Simulation summary

Crystal & Space group & Functional & Result \\
\hline
La₂Zn₂AlGa & Cm & r2SCAN meta-GGA & average nearest-neighbor distance around Al (CN = 3) 2.660 Å; average nearest-neighbor distance around Ga (CN = 3) 2.670 Å \\
In₂Al₂N₃As & Cm & r2SCAN meta-GGA & average nearest-neighbor distance around Al (CN = 3) 1.939 Å \\
Rb₄Al₃GaSi₂Ge₂ & Imm2 & r2SCAN meta-GGA & average nearest-neighbor distance around Al (CN = 3) 2.460 Å \\
Ga₂AlInN₂As₂ & Pm & r2SCAN meta-GGA & average nearest-neighbor distance around Al (CN = 3) 1.992 Å; average nearest-neighbor distance around In (CN = 3) 2.222 Å \\
Sc₂Ag₂AlGa & Amm2 & r2SCAN meta-GGA & average nearest-neighbor distance around Al (CN = 3) 2.591 Å \\